Formula	System	experiment	Method	Electron effective mass m* [m0]
InP	biaxial ε∥ = -2%, (001) plane	unstrained InP (zincblende, F-43m): electron mass = 0.077 m_e (300 K)	PBE	0.04